First-principles data

LuBiO2 (space group R-3m), +0.75% uniaxial strain along [0001] by rMS-RPBEl → D(E) averaged from about 0.2 eV below to about 0.2 eV above E_F 0.125 states/eV per atom
Sc3Ga (space group P63/mmc) by r²SCAN → D(E) averaged from about 0.2 eV below to about 0.2 eV above E_F 1.602 states/eV per atom